Computed values

crystal	system	functional	remark	result
bare W(110) surface	reaction [C3H4F3S]* + HfCl4 → Cl* + [C3H4F3S]HfCl3 at a full inhibitor layer of CF3C2H4SH (bound by CF3C2H4SH → C3H4SF3* + ½ H2; 6.1 per nm²), cell footprint 1.48 nm², gas pressure set to 10 Pa	transition-state theory on optB88-vdW//r²SCAN+rVV10	not checked against measurements; a structure isn't fully relaxed; from a constrained structure, not a true saddle; the final products' energy is unknown; with estimated vibrations	lg(r_net / s⁻¹) per site, competing pathways excluded, T = 150 °C -59.7; lg(r_net / s⁻¹) per site, competing pathways excluded, T = 250 °C -48.5; lg(r_net / s⁻¹) per site, competing pathways excluded, T = 350 °C -40.9
TiN(111) fully covered by NH groups sitting where the next N atoms would be	reaction N-H* + RuCp2 → N-Ru(C5H5)* + CpH (RuCp2 = bis(cyclopentadienyl)ruthenium), cell footprint 0.93 nm², gas pressure set to 10 Pa	transition-state theory on rev-vdW-DF2//r²SCAN+rVV10	this method missed its lab check on sticking probabilities	lg(r_net / s⁻¹) per site, competing pathways excluded, T = 150 °C -28.6; lg(r_net / s⁻¹) per site, competing pathways excluded, T = 250 °C -23.0; lg(r_net / s⁻¹) per site, competing pathways excluded, T = 350 °C -19.1; lg(r_net / s⁻¹) per site, competing pathways excluded, T = 450 °C -16.3
amorphous HfO2 with 6.7 OH per nm²	reaction O-H* + acetone → O-(acetone·H)*, 1.19 nm² cell, gas at 10 Pa	transition-state theory on ωB97M-V//r²SCAN+rVV10	r2SCAN+rVV10 missed its lab check on sticking probabilities; a lower path may exist; includes a surface proton's move; one patch of a glass that a learned potential made; the product can fall back, so it assumes a further step that takes 1 s; with estimated vibrations	lg(r_net / s⁻¹) per site, competing pathways excluded, T = 150 °C -10.9; lg(r_net / s⁻¹) per site, competing pathways excluded, T = 250 °C -11.7; lg(r_net / s⁻¹) per site, competing pathways excluded, T = 350 °C -12.3; lg(r_net / s⁻¹) per site, competing pathways excluded, T = 450 °C -12.7
bare Cu(111) surface	reaction [C4H10Si]H* + Ru(EtCp)2 → [C4H10Si]Ru(EtCp)* + EtCpH (Ru(EtCp)2 = bis(ethylcyclopentadienyl)ruthenium) at a full inhibitor layer of butylsilane (bound by SiH3(nBu) → SiC4H11* + ½ H2; 6.1 per nm²), less one molecule per cell,, cell footprint 1.48 nm², gas pressure set to 10 Pa	transition-state theory on rev-vdW-DF2//r²SCAN+rVV10	not checked against measurements; from a constrained structure, not a true saddle; its electronic state is in doubt; the final products' energy is unknown; with estimated vibrations	lg(r_net / s⁻¹) per site, competing pathways excluded, T = 150 °C -64.6; lg(r_net / s⁻¹) per site, competing pathways excluded, T = 250 °C -52.4; lg(r_net / s⁻¹) per site, competing pathways excluded, T = 350 °C -44.0
a-Si3N4 with 4.3 NH2/nm² and 4.3 NH/nm²	reaction Mo(CO)6 → MoC6O6(NH2)* (in which the surface's Si-N bond parts, with what it took from the surface in brackets) at a full inhibitor layer of octylphosphonic acid (bound by OctPO3H2 + NH2* → PC8H18O3* + NH3; 4.3 per nm²), less one molecule per cell,, cell footprint 1.16 nm², gas pressure set to 10 Pa	transition-state theory on rev-vdW-DF2//r²SCAN+rVV10	not checked against measurements; from a constrained structure, not a true saddle; its edge-sharing tetrahedra may be unusually reactive; one patch of a glass that a learned potential made; the final products' energy is unknown; the reference layer relaxed to a lower form; the slab has a lower form; with estimated vibrations	lg(r_net / s⁻¹) per site, competing pathways excluded, T = 150 °C -49.0; lg(r_net / s⁻¹) per site, competing pathways excluded, T = 250 °C -39.7; lg(r_net / s⁻¹) per site, competing pathways excluded, T = 350 °C -33.3
bare Ru(0001) surface	reaction Ru(EtCp)2 → C14H17Ru* + H* (by C-H scission; Ru(EtCp)2 = bis(ethylcyclopentadienyl)ruthenium) at a full inhibitor layer of phenylphosphonic acid (bound by PhPO3H2 → PC6H6O3* + ½ H2; 1.9 per nm²), cell footprint 1.57 nm², gas pressure set to 10 Pa	transition-state theory on rev-vdW-DF2//r²SCAN+rVV10	not checked against measurements; assumes that the H is carried off; with estimated vibrations	lg(r_net / s⁻¹) per site, competing pathways excluded, T = 150 °C -11.1; lg(r_net / s⁻¹) per site, competing pathways excluded, T = 250 °C -9.3; lg(r_net / s⁻¹) per site, competing pathways excluded, T = 350 °C -8.0
Si(100)-(2×1), with one H on each dimer atom, carrying the product of MoOF4 → MoOF4* (with new covalent bonds, with further changes of bonds)	reaction MoF4(μ-O)* + H2 → MoHF3(μ-O)* + HF, cell footprint 1.18 nm², gas pressure set to 10 Pa	transition-state theory on optB88-vdW//r²SCAN+rVV10	not checked against measurements; a higher saddle may lie on the way; other bonds change too; the precursor's own reaction is doubtful; the saddle may be that of another motion	lg(r_net / s⁻¹) per site, competing pathways excluded, T = 150 °C -4.9; lg(r_net / s⁻¹) per site, competing pathways excluded, T = 250 °C -3.0; lg(r_net / s⁻¹) per site, competing pathways excluded, T = 350 °C -1.8; lg(r_net / s⁻¹) per site, competing pathways excluded, T = 450 °C -1.0
bare Co(0001) surface	reaction Ru(acac)3 → Ru(acac)2* + acac* (Ru(acac)3 = tris(acetylacetonato)ruthenium), cell footprint 1.47 nm², gas pressure set to 10 Pa	transition-state theory on rev-vdW-DF2//r²SCAN+rVV10	this method missed its lab check on sticking probabilities; crowded by its periodic images; from a constrained structure, not a true saddle; the adsorbed molecule has a nearly broken bond; the product can fall back, so it assumes a further step that takes 1 s; with estimated vibrations	lg(r_net / s⁻¹) per site, competing pathways excluded, T = 150 °C 4.1; lg(r_net / s⁻¹) per site, competing pathways excluded, T = 250 °C 3.7; lg(r_net / s⁻¹) per site, competing pathways excluded, T = 350 °C 3.0; lg(r_net / s⁻¹) per site, competing pathways excluded, T = 450 °C 0.8
amorphous Al2O3 slab terminated by 7.2 F per nm²	reaction Ru(tmm)(CO)3 → Ru(tmm)(CO)2* + CO (Ru(tmm)(CO)3 = tricarbonyl(trimethylenemethane)ruthenium) at a full inhibitor layer of (dimethylamino)trimethylsilane (bound by SiMe3(NMe2) → SiMe3(NMe2)*; 0.9 per nm²), cell footprint 1.11 nm², gas pressure set to 10 Pa	transition-state theory on rev-vdW-DF2//r²SCAN+rVV10	not checked against measurements; one patch of a glass that a learned potential made; the slab has a lower form; with estimated vibrations	lg(r_net / s⁻¹) per site, competing pathways excluded, T = 150 °C -13.9; lg(r_net / s⁻¹) per site, competing pathways excluded, T = 250 °C -11.2; lg(r_net / s⁻¹) per site, competing pathways excluded, T = 350 °C -9.3
hydroxylated hexagonal La2O3(0001), with 10.0 OH per nm²	reaction O-H* + HfCp(NMe2)3 → O-Hf(NMe2)3* + CpH (HfCp(NMe2)3 = (cyclopentadienyl)tris(dimethylamido)hafnium), 1.20 nm² cell, gas at 10 Pa	transition-state theory on rev-vdW-DF2//r²SCAN+rVV10	this method missed its lab check on sticking probabilities; a lower path may exist; includes a rearrangement of the surface; other bonds change too; the slab has a lower form; the surface has many forms, and lower ones may exist; with estimated vibrations	lg(r_net / s⁻¹) per site, competing pathways excluded, T = 150 °C -1.5; lg(r_net / s⁻¹) per site, competing pathways excluded, T = 250 °C -2.3; lg(r_net / s⁻¹) per site, competing pathways excluded, T = 350 °C -2.8; lg(r_net / s⁻¹) per site, competing pathways excluded, T = 450 °C -3.2
SiOCH, modeled as methylated amorphous SiO2 with 2.8 Si-CH3 and 1.4 OH per nm²	reaction O-[C3H9Si]* + NiCp2 → O-Ni(C5H5)* + [C3H9Si]C5H5 (NiCp2 = bis(cyclopentadienyl)nickel) at a full inhibitor layer of (dimethylamino)trimethylsilane (bound by SiMe3(NMe2) + H* → SiC3H9* + C2H7N; 0.7 per nm²), cell footprint 1.45 nm², gas pressure set to 10 Pa	transition-state theory on optB88-vdW//r²SCAN+rVV10	not checked against measurements; an unconfirmed saddle; its electronic state is in doubt; one patch of a glass that a learned potential made; the separated products may be too high; the slab may have a lower form; with estimated vibrations	lg(r_net / s⁻¹) per site, competing pathways excluded, T = 150 °C -24.0; lg(r_net / s⁻¹) per site, competing pathways excluded, T = 250 °C -19.4; lg(r_net / s⁻¹) per site, competing pathways excluded, T = 350 °C -16.3
bare Mo(110)	reaction Mo(CO)6 → Mo(CO)6* (between the inhibitors) at a full inhibitor layer of C6H6 (bound by C6H6 → C6H5* + ½ H2; 2.6 per nm²), 1.54 nm² cell, gas at 10 Pa	transition-state theory on r²SCAN+rVV10	not checked against measurements; from a constrained structure, not a true saddle; the inhibitors move aside, over an unknown barrier; the top is only an upper limit; the top may be a constrained point on the way into the layer; with estimated vibrations	lg(r_net / s⁻¹) per site, competing pathways excluded, T = 150 °C -5.5; lg(r_net / s⁻¹) per site, competing pathways excluded, T = 250 °C -5.0; lg(r_net / s⁻¹) per site, competing pathways excluded, T = 350 °C -4.7
bare Pnma-NiSi(010) (b < a, c)	reaction [C4H9S]* + MoCl5 → Cl* + [C4H9S]MoCl4 at a full inhibitor layer of butanethiol (bound by BuSH → C4H9S* + H*; 4.4 per nm²), cell footprint 1.13 nm², gas pressure set to 10 Pa	transition-state theory on optB88-vdW//r²SCAN+rVV10	not checked against measurements; each molecule is taken to wait as the bound ion; from a constrained structure, not a true saddle; other bonds change too; the adsorbed precursor is ionized, so this holds only at about one per cell; the products lie above the transition state; the slab has a lower form; with estimated vibrations	lg(r_net / s⁻¹) per site, competing pathways excluded, T = 250 °C -1.0; lg(r_net / s⁻¹) per site, competing pathways excluded, T = 400 °C 0.2; lg(r_net / s⁻¹) per site, competing pathways excluded, T = 550 °C 0.1
hydroxylated monoclinic ZrO2(-111), with 4.5 bridging OH per nm², carrying the product of O-H* + MoCp2H2 → O-MoH2(C5H5)* + CpH	reaction MoH2(C5H5)* + H2 → MoH3(C5H5)* + H* (with that H on an atom that held the fragment), 1.33 nm² cell, gas at 10 Pa	transition-state theory on HSE06-D3(BJ)//r²SCAN+rVV10	not checked against measurements; a higher saddle may lie on the way; an unconfirmed saddle; from a constrained structure, not a true saddle; the product can fall back, so it assumes a further step that takes 1 s	lg(r_net / s⁻¹) per site, competing pathways excluded, T = 150 °C -2.6; lg(r_net / s⁻¹) per site, competing pathways excluded, T = 250 °C -3.6; lg(r_net / s⁻¹) per site, competing pathways excluded, T = 350 °C -4.7; lg(r_net / s⁻¹) per site, competing pathways excluded, T = 450 °C -5.5